With DD-RSH-CAM with spin-orbit coupling, we obtain for orthorhombic Ga8P6Se2S (C2221) a calculated DD-RSH-CAM minimum direct gap minus fundamental gap of 0.00 eV.

Calculations on In5As3S3 (Pmm2) with r2SCAN with spin-orbit coupling yield a fraction of the CBM spin texture along a single axis (r2SCAN) of 99 %, a CBM spin splitting (r2SCAN) of 0.000 meV, a r²SCAN VB-edge uniaxial spin fraction of 100 %, a r2SCAN spin splitting at the valence band maximum of 0.000 meV and a r²SCAN conduction-band-edge Rashba constant of 0.09 eV Å.

Calculations on AlSiCN (P3m1) with r2SCAN+rVV10 yield a formation energy of -0.96 eV per atom.

Calculations on PbI2 (Fd-3m) with r2SCAN meta-GGA yield an electronic dielectric constant of 5.38. In the lab, PbI2 (2H, P-3m1) shows an electronic permittivity of 6.1 (in the basal plane).

Calculations on KLi3P (P-3m1) with r2SCAN meta-GGA yield a net spin moment of 0.00 μB per atom.

With GGA-PBEsol, we obtain for tetragonal YCo2B2 (I4/mmm) a resistivity anisotropy ρ_max/ρ_min of 1.76, an e-ph-limited resistivity at room temperature, minimised over current direction of 8.10 micro-ohm cm and a ρ(300 K) for 8 nm × 8 nm wire of 18.3 micro-ohm cm.

With HSE06 hybrid DFT, we obtain for tetragonal Cu2AlBSe4 (I-4) a calculated direct band gap of 2.65 eV, a ρ_calc of 5.14 g/cm^3 and an E_compound − E_competing phases of 14 meV per atom.

With r2SCAN+rVV10, we obtain for tetragonal CsHg2InF6 (I-4) a formation energy of -2.12 eV per atom.

Calculations on tetragonal LiBO2 (I-42m) with r2SCAN meta-GGA yield an electronic dielectric constant of 2.00.

Calculations on tetragonal Ga4GeS4 (I-4) with DD-r2SCANH with spin-orbit coupling yield a bandgap difference (lowest direct − fundamental, DD-r2SCANH) of 0.00 eV.

Calculations on hexagonal La2Th3Al3C (P63/mcm) with r2SCAN+rVV10 yield a formation energy of -0.31 eV per atom.

With r2SCAN+rVV10, we obtain for cubic K2NiF6 (Fm-3m) a volume per atom of 13.9 Å^3/atom.

Calculations on trigonal ZrNbO3(PO4) (P-3) with r2SCAN meta-GGA (remark: without LO-TO splitting) yield a maximum zone-center phonon frequency (no LO-TO splitting) of 1148 cm⁻¹.

Calculations on tetragonal ThAsN (P4/nmm) with r2SCAN+rVV10 yield a volume per atom of 20.9 Å^3/atom.

Calculations on PbFCl-type SrIF with r2SCAN+rVV10 yield a ρ_calc of 4.90 g/cm^3, an E_compound − E_competing phases of -61 meV per atom and a cohesive energy Ec of 4.60 eV per atom.

With r2SCAN meta-GGA, we obtain for WO2 (I41/amd) a ρ_calc of 11.13 g/cm^3, a cohesive energy Ec of 6.43 eV per atom and a DOS at EF of 0.282 per eV per atom. In the lab, WO2 (monoclinic, P21/c) shows a density of 10.8 g/cm³ (298 K) and a cohesive energy of 6.6854 eV per atom (0 K).

Calculations on monoclinic Sn(OH)Cl (C2/m) with r2SCAN+rVV10 yield a formation energy of -1.22 eV per atom.

With DFT-LDA, we obtain for Ga4Al6Sn (Immm) a net spin moment of 0.00 μB per atom.

With r2SCAN meta-GGA, we obtain for KCl3·2H2O (P-1) a ρ_calc of 1.84 g/cm^3, an E_compound − E_competing phases of 33 meV per atom and a cohesive energy Ec of 3.05 eV per atom.

Calculations on tetragonal BaScO2F (P4/mmm) with HSE06 hybrid DFT yield a calculated VBM–CBM gap of 4.84 eV.

Calculations on orthorhombic LaMg3NiIn (Cmcm) with r2SCAN meta-GGA yield a ρ_calc of 4.72 g/cm^3, an E_compound − E_competing phases of 68 meV per atom, a cohesive energy Ec of 2.95 eV per atom and a DOS at EF of 0.72 per eV per atom.

Calculations on trigonal Lu3Br8 (P-3m1) with r2SCAN+rVV10 yield a net spin moment of 0.09 μB per atom.

Calculations on EuTe2 (I4/mcm) with r2SCAN+rVV10 yield a formation energy of -1.34 eV per atom.

With r2SCAN+rVV10, we obtain for trigonal LaCu4PO (P-3) a ρ_calc of 7.14 g/cm^3, an E_compound − E_competing phases of 129 meV per atom, a cohesive energy Ec of 4.90 eV per atom and a DOS at EF of 0.30 per eV per atom.

With GGA-PBE, we obtain for hexagonal Ba6HgSn2 (P-62m) a net spin moment of 0.00 μB per atom.

Calculations on rhombohedral HoCuSnCl6 (R-3) with r2SCAN meta-GGA yield a formation energy of -1.65 eV per atom.

With r2SCAN meta-GGA, we obtain for tetragonal SrC4O4 (I4/mcm) a formation energy of -1.26 eV per atom.

With HSE06+D3, we obtain for Y2ThC2Br2 (R-3m) a net spin moment of 0.00 μB per atom.

With r2SCAN meta-GGA, we obtain for monoclinic Ho2CrO6 (P21/m) a volume per atom of 13.1 Å^3/atom.

With r2SCAN meta-GGA, we obtain for hexagonal Sc5Ge3 (P63/mcm) a transport spin polarization (negative if minority spins dominate) of 0.0 %, a minimum directional plasma frequency of 1.69 eV, a maximum directional plasma frequency ωp,max of 1.72 eV, a ρ × λ of 35.8 10⁻¹⁶ Ω m², a ρλ figure of merit along the optimum axis of 29.7 10⁻¹⁶ Ω m² and a resistivity–mean free path product along the least favorable axis of 39.8 10⁻¹⁶ Ω m².

With rev-vdW-DF2, we obtain for trigonal Hf2PbH2 (P-3m1) a net spin moment of 0.00 μB per atom.

With r2SCAN meta-GGA, we obtain for trigonal LiIrSe2 (P-3m1) an electronic dielectric constant of 12.49, a lowest zone-centre optical mode frequency of 176 cm⁻¹ and a wavenumber of the highest vibrational mode at the Brillouin zone center with TO–LO splitting of 354 cm⁻¹.